We ran DFT (r2SCAN) on Fe2CoPt (P4/mmm, tetragonal) (remark: the magnetic order is undecided) and found that its maximum on-site magnetic moment is 3.19 μB, its saturation magnetization is 0.00 T, its modulus of the electron spin polarization P(EF) is 0.00 % and its lowest energy among non-FM spin configurations, referenced to FM is -5 meV per magnetic atom.
When BiO(IO3) (Pca21, orthorhombic) is calculated with r²SCAN+rVV10, the shear modulus is 38 GPa and the Young's modulus is 95 GPa.
When CaLa(O2)2F (Pnma) is calculated with DFT (r2SCAN), the volume per atom is 13 Å3/atom.
When a (101)-oriented surface of Ga4SiSe4 (I-4, tetragonal) is calculated with DFT (r2SCAN), the surface energy per unit area is 0.6 J/m².